Calculated properties

* Sr2GaAl2Ge (Pmm2), neutral Al vacancy (next to 2 Ga and 1 Ge), 24-atom cell, from the pure elements: optB88-vdW (remark: doubtful: it includes the strain energy of another functional's geometry) E_f 1.5 eV